Calculated properties

unsaturated bond on a Ga atom bonded to three As atoms, close to the interface of Al2O3 on In0.5Ga0.5As(110), 0.8 Å deep in In0.5Ga0.5As from interface 2, the bottom (110) face of In0.5Ga0.5As in contact with Al2O3; TASK (remark: one site in one model; shallow levels aren't counted); charge state with the lowest formation energy at every Fermi level in the In0.5Ga0.5As gap 1 e